Bismuth incorporated on the tellurium sublattice (site 5 of 5) in CuSb2GaTe5 (P3m1) (1 in every 20 substituted) was studied in LDA (remark: doubtful: it includes the strain energy of another functional's geometry), where its substitution energy equals 0.31 eV.

Within GGA-PBEsol, gallium incorporated on the silicon sublattice in ordered RuGe0.75Si0.25 (R3) (1 in every 4 substituted) is found to have a substitution energy of 0.70 eV.

Within r²SCAN, bismuth incorporated on the germanium sublattice (site 2 of 4) in ordered Sn0.125Si0.375Ge0.5 (P3m1) (1 in every 16 substituted) (remark: doubtful: it includes the strain energy of another functional's geometry) is found to have a substitution energy of 1.41 eV.

Nitrogen incorporated on the oxygen sublattice (site 4 of 4) in KLaTi2O6 (Pmm2) (1 in every 24 substituted) was studied in GGA-PBEsol, where its substitution energy equals 5.18 eV.

Within optB86b-vdW, As substituting for S (next to 3 Ta) in TaWS4 (P-6m2) (1 in 16) (remark: doubtful: it includes the strain energy of another functional's geometry) is found to have a substitution energy of 2.45 eV.

Gallium incorporated on the cadmium sublattice (next to 3 Se and 1 Te) in Cd4SSeTe2 (R3m) (1 in every 16 substituted) was studied in LDA (remark: doubtful: it includes the strain energy of another functional's geometry), where its substitution energy equals 0.74 eV.

Within PET-OMat-S (machine-learned potential), mercury incorporated on the aluminum sublattice (site 2 of 2) in TiNbRu4Al2 (P4/mmm) (1 in every 8 substituted) is found to have a substitution energy of 3.43 eV.

Lead incorporated on the indium sublattice (next to 1 As and 3 Sb) in In2AlAsSb2 (P3m1) (at a (0001) biaxial strain of +2% (ordered structure's axes), site fraction 1/8) was studied in PET-OMat-S (machine-learned potential), where its substitution energy equals 0.75 eV.

Within PBE+D3(BJ), P substituting for Ge (site 1 of 2) in Si5C2Ge3 (C2) (1 in 9) (remark: doubtful: it includes the strain energy of another functional's geometry) is found to have a substitution energy of 0.46 eV.

Within LDA, aluminum incorporated on the tin sublattice in ordered Sn0.25Si0.75C (P-43m) (1 in every 8 substituted) is found to have a substitution energy of -0.93 eV.

Lead incorporated on the indium sublattice in InP (indium phosphide) (I-4m2) (biaxial ε∥ = -0.5% on (001), doping level 1/16) was studied in rSCAN (remark: doubtful: it includes the strain energy of another functional's geometry), where its substitution energy equals 1.62 eV.

Within r²SCAN, mercury incorporated on the gallium sublattice in ScCu2GaO4 (P-3m1) (1 in every 4 substituted) is found to have a substitution energy of 4.85 eV.

Within GGA-PBEsol, phosphorus incorporated on the silicon sublattice (next to 1 Ge and 3 Si) in ordered Ge0.25Si0.75 (P3m1) (1 in every 27 substituted) (remark: doubtful) is found to have a substitution energy of 0.19 eV.

Within PET-OMAD-S (machine-learned potential), phosphorus incorporated on the sulfur sublattice in TaWS2Se2 (P-6m2) (1 in every 8 substituted) (remark: doubtful: it includes the strain energy of another functional's geometry) is found to have a substitution energy of 1.28 eV.

A substitutional germanium atom in A7 antimony (1 in every 32 substituted) was studied in GGA-PBEsol, where its substitution energy equals 0.25 eV.

Within SevenNet-0 (machine-learned potential), germanium incorporated on the silicon sublattice (10-fold site) in Ta5Si3 (pentatantalum trisilicide) (Fmmm) (1 in every 12 substituted) is found to have a substitution energy of 0.49 eV.